{"formula": "Cl-doped Ti(0001) (one substitutional dopant, site 4.5 Å below the surface)", "case": "Cl displaced from the lattice site after relaxation", "xc": "rev-vdW-DF2", "remark": "magnetic, but relaxed without spin; a whole plane shifted sideways, so it may depend on the slab's size", "height of Cl above the clean surface's top atoms [Å]": -3.96, "displacement of Cl from the lattice site [Å]": 0.89, "distance from Cl to the nearest Ti [Å]": 2.46, "Bader charge of Cl [e]": -1.04, "largest displacement of a host atom [Å]": 0.49}
{"formula": "Cl substituted for one Mo atom 2.3 Å beneath the Mo/Si-terminated tetragonal MoSi2(110) surface", "case": "Cl displaced from the lattice site after relaxation", "xc": "rev-vdW-DF2", "remark": "a host atom moved far off its site; metastable, as a structure with a displaced host atom lies over 1 eV lower", "height of Cl above the clean surface's top atoms [Å]": -2.21, "displacement of Cl from the lattice site [Å]": 1.08, "distance from Cl to the nearest Si [Å]": 2.37, "distance from Cl to the nearest Mo [Å]": 2.47, "Bader charge of Cl [e]": -0.73, "largest displacement of a host atom [Å]": 1.35}
{"formula": "substitutional Cl at the Ru site 4.2 Å below the Ru/Si-terminated (110) surface of CsCl-type RuSi", "xc": "rev-vdW-DF2", "height of Cl above the clean surface's top atoms [Å]": -3.49, "displacement of Cl from the lattice site [Å]": 0.75, "distance from Cl to the nearest Si [Å]": 2.32, "distance from Cl to the nearest Ru [Å]": 2.46, "Bader charge of Cl [e]": -0.79, "largest displacement of a host atom [Å]": 0.31}
{"formula": "chlorine atom adsorbed on the (110) surface of copper", "case": "1.8 Cl/nm², most stable site", "xc": "rev-vdW-DF2", "height of Cl above the clean surface's top atoms [Å]": 1.99, "distance from Cl to the nearest Cu [Å]": 2.26, "Bader charge of Cl [e]": -0.52}
{"formula": "Cl in place of one Al atom 4.2 Å below the Al/Ru-terminated RuAl(110) surface", "xc": "rev-vdW-DF2", "height of Cl above the clean surface's top atoms [Å]": -4.22, "displacement of Cl from the lattice site [Å]": 0.34, "distance from Cl to the nearest Ru [Å]": 2.36, "distance from Cl to the nearest Al [Å]": 2.78, "Bader charge of Cl [e]": -0.45, "largest displacement of a host atom [Å]": 0.13}
{"formula": "Cl substituting for one Al atom in the top layer of Al/Ir-terminated IrAl(110)", "case": "Cl displaced from the lattice site after relaxation", "xc": "rev-vdW-DF2", "height of Cl above the clean surface's top atoms [Å]": 1.26, "displacement of Cl from the lattice site [Å]": 1.74, "distance from Cl to the nearest Al [Å]": 2.35, "distance from Cl to the nearest Ir [Å]": 2.65, "Bader charge of Cl [e]": -0.58, "largest displacement of a host atom [Å]": 0.16}
{"formula": "subsurface interstitial Cl under the Ir(111) surface", "case": "1.7 Cl atoms/nm², most stable site 2.15 to 4.3 Å deep", "xc": "rev-vdW-DF2", "remark": "a whole plane shifted sideways, so it may depend on the slab's size; metastable, as a structure with a displaced host atom lies over 1 eV lower", "height of Cl above the clean surface's top atoms [Å]": -2.32, "distance from Cl to the nearest Ir [Å]": 2.28, "Bader charge of Cl [e]": -0.28}
{"formula": "substitutional Cl at the Nb site 4.1 Å below the Si-terminated NbSi2(10-12) surface", "case": "Cl displaced from the lattice site after relaxation", "xc": "rev-vdW-DF2", "height of Cl above the clean surface's top atoms [Å]": -3.46, "displacement of Cl from the lattice site [Å]": 0.94, "distance from Cl to the nearest Si [Å]": 2.44, "distance from Cl to the nearest Nb [Å]": 2.50, "Bader charge of Cl [e]": -0.78, "largest displacement of a host atom [Å]": 0.76}
{"formula": "Si-terminated CoSi2(111) with one Si atom in the surface plane replaced by Cl", "xc": "rev-vdW-DF2", "height of Cl above the clean surface's top atoms [Å]": 0.65, "displacement of Cl from the lattice site [Å]": 0.65, "distance from Cl to the nearest Co [Å]": 2.48, "Bader charge of Cl [e]": -0.49, "largest displacement of a host atom [Å]": 0.09}
{"formula": "Cl in place of one Al atom 4.9 Å below the Al/Sc-terminated Al3Sc(111) surface", "xc": "rev-vdW-DF2", "height of Cl above the clean surface's top atoms [Å]": -4.65, "displacement of Cl from the lattice site [Å]": 0.38, "distance from Cl to the nearest Sc [Å]": 2.69, "distance from Cl to the nearest Al [Å]": 2.88, "Bader charge of Cl [e]": -0.95, "largest displacement of a host atom [Å]": 0.29}